With GAM, we obtain for Cu3SbTeS3 (space group Cm, No. 8) a density of states within about 0.4 eV of the Fermi energy of 0.374 states/eV per atom.
With hybrid DFT (HSE06), we obtain for the (101) surface of Zr4CoPt (space group P4/mcc) (6.2 Å film) a density of states within about 0.2 eV of the Fermi energy of 0.615 states/eV per atom.
With r2SCAN+rVV10, we obtain for HgZn4S3Se2 (space group Imm2, No. 44) a calculated max. energy gap near EF of 1.416 eV and a calculated energy gap between occupied and unoccupied states of 1.416 eV.
Calculations on a neutral Ru vacancy (next to 2 Co, 4 Mo, 4 Rh and 2 Ru) in MoRuRhCo (space group Pm) (32-atom cell, from the pure elements) with DFT (r2SCAN) (remark: doubtful: the cells may be in different spin or electronic states, so their differences needn't come from the stated change) yield a formation enthalpy of 2.43 eV.
With hybrid DFT (HSE06), we obtain for the (10-10) face of MgZrSb2 (space group P-3m1, No. 164) (7.1 Å thick) a calculated Eg^dir of 0.679 eV.
With DFT (r2SCAN), we obtain for Cr8Co (space group I4/mmm, No. 139) (remark: doubtful) a cell volume per atom of 11.4 Å^3/atom.
Calculations on sulfur substituting for tellurium (site 4 of 4) in Cd5ZnTe6 (space group R3, No. 146) (1 in every 12 substituted) with DFT (r2SCAN) yield a lattice parameter a of 7.861 Å, a unit cell dimension c of 22.31 Å, an average distance from the dopant site to its 4 nearest neighbors of 2.577 Å and a change in cell volume per atom of -2.626 %.
Calculations on arsenic substituting for selenium (site 1 of 3) in TaSn3S4Se4 (space group Pm, No. 6) (1 in every 8 substituted) with optB88-vdW yield a density of states within about 0.4 eV of the Fermi energy of 0.184 states/eV per atom.
Calculations on Ta substituting for Ti (site 2 of 2) in Ti4GaC2As (space group P-6m2) (1 in 16) with r2SCAN+SOC (remark: doubtful: it includes the strain energy of another functional's geometry) yield a substitutional energy of 0.23 eV.
With HSE12s, we obtain for the (110) surface of LaOH (space group F-43m) (9.9 Å film) (remark: doubtful: it includes the strain energy of another functional's geometry) an E_surf of 0.78 J m⁻².
With DFT (r2SCAN), we obtain for the (10-10) face of ZrNb2CN2 (space group P-3m1, No. 164) (5.5 Å thick) an average distance from each atom to its closest neighbor of 2.037 Å, a film thickness measured between the outermost atomic centers of 4.228 Å and a shortest interatomic distance of 2.021 Å.
With DFT (r2SCAN), we obtain for Co substituting for Ru (site 2 of 2) in Ru2Si (space group Pnma) (1 in 16) a substitutional energy of 0.29 eV.